Simulation summary

PBEsol on rescaled r²SCAN geometries run on tungsten semicarbide (W₂C) (space group P3̄1m, #162), Clᵢ defect, at 1 bar Cl₂, assuming no compound formation (remark: not checked against measurements) finished: log10 of the equilibrium concentration of dissolved Cl in atoms per host atom at 100 °C = -76.4, log10 of the equilibrium concentration of dissolved Cl in atoms per host atom at 400 °C = -44.9, log10 of the equilibrium concentration of dissolved Cl in atoms per host atom at 800 °C = -30.1
PBEsol on rescaled r²SCAN geometries run on Ti₂AlC (space group P6₃/mmc, #194), Clᵢ defect, P_HCl = P_H₂ = 1 bar, solid solution only, compounds not considered (remark: not checked against measurements) finished: log10 of the equilibrium concentration of dissolved Cl in atoms per host atom at 100 °C = -26.3, log10 of the equilibrium concentration of dissolved Cl in atoms per host atom at 400 °C = -17.1, log10 of the equilibrium concentration of dissolved Cl in atoms per host atom at 800 °C = -12.7